a mean-field microkinetic model on rev-vdW-DF2 (worse than guessing on published processes) run on thermal atomic layer deposition of iridium on the Ir(100) surface from IrCp(C2H4)2 followed by NH₃, doses: 10 Pa for 2 s then 100 Pa for 10 s, with 5 s purges (remark: this model missed its lab check; the model has no sink for the precursor's carbon, so any that stays limits growth; no growth of Ir, with solid C favoured; that may be false, as this functional puts deposition too far uphill) finished: net growth per cycle (GPC) of Ir at 100 °C = 0.00 atoms/nm², net growth per cycle (GPC) of Ir at 200 °C = 0.00 atoms/nm², net growth per cycle (GPC) of Ir at 300 °C = 0.00 atoms/nm²